Calculated properties

With a mean-field microkinetic model on r2SCAN+rVV10//rev-vdW-DF2 (worse than guessing on published processes), we obtain for thermally activated (plasma-free) ALD of CoSi$_2$ on CoSi$_2$(111) with Si termination, half-cycles in the order CoCl$_2$, SiH$_3$CH$_3$ (doses: 10 Pa for 2 s then 100 Pa for 10 s, with 5 s purges) (remark: this model missed its lab check; growth from the precursor alone may be false; some by-products' volatility is assumed; saturation is unsure, as dense layers rebuild the surface; self-limited growth, with solid C favoured; the amount may depend on the film's assumed reach) a net Co growth per cycle (400 °C) of 19 atoms/nm² and a net Si growth per cycle (400 °C) of 27 atoms/nm².
With a mean-field microkinetic model on r2SCAN+rVV10//rev-vdW-DF2 (worse than guessing on published processes), we obtain for the Co(iPr-DAD)2/purge/SiHCl$_3$/purge/H$_2$/purge cycle for thermal ALD of CoSi on Co/Si-terminated CoSi(100) (doses: 10 Pa for 2 s then 100 Pa for 10 s then 100 Pa for 10 s, with 5 s purges, iPr-dad: 1,4-diisopropyl-1,4-diazabutadiene) (remark: this model missed its lab check; growth from the precursor alone may be false; the model has no sink for the precursor's carbon, so any that stays limits growth; some by-products' volatility is assumed; the slab's lower magnetic state isn't used; no growth of CoSi, with solid Si3N4 favoured; that may be false, as this functional puts deposition too far uphill) a net Co growth per cycle (200 °C) of 0.055 atoms/nm² and a net Si growth per cycle (200 °C) of 0.11 atoms/nm².